DFT results

AuAlS2 (I-42d) | PBEsol+U | electron effective mass: 0.14 m_e
Ba2Pd2SiGe5 (Amm2) | DFT (r2SCAN) | formation energy from the elements: -0.57 eV/atom
Na2RaSiS4 (I-42m) | DFT (PBEsol) | formation energy from the elements: -1.32 eV/atom
ordered ZnTe0.5Se0.5 (Cm), +0.8% isotropic strain within the (001) plane | DFT (r2SCAN) | volume: 30.1 Å3/atom
Ca3Y (Pm-3m) | HSE12 (remark: without LO-TO splitting) | highest Γ-point phonon frequency: 178 cm-1
NaScS2 (R3m) | MS2 | calculated E_g (direct): 2.954 eV
ordered ZnS0.25Se0.75 (P-43m) | DFT (r2SCAN) | volume: 21.9 Å3/atom
In3Al2N3P2 (R3m), constrained to the Ga3Al2N3P2 lattice | DFT (PBEsol) | DOS within ~0.2 eV of E_F: 0.093 states/eV per atom